| crystal | system | method | remark | result |
|---|---|---|---|---|
| pair of neutral Nb and Re atoms in vacuum | lowest electronic state found, unrestricted calculation | scalar-relativistic r2SCAN | spin-contaminated, so the true ground state's may differ | net number of unpaired spins (1.4 Å apart) 0.00; net number of unpaired spins (2 Å apart) 0.00 |
| clean W(110) | surface W atom (bonded to 10 W, and to F of the adsorbate; level with the adsorbate-free surface's top heavy atom; one of 3 alike) beside reacted HF (split into F (on W) and H (on W)), θ = 0.88 nm⁻² | RPBE ΔSCF on r2SCAN+rVV10 geometries | its lab check passed, but had no case like this; other products may be lower | core-level W 4f7/2 binding energy (from the Fermi level, calibrated to one measured line) 31.34 eV; core-level W 4f7/2 binding-energy shift (relative to the substrate's own line) -0.05 eV |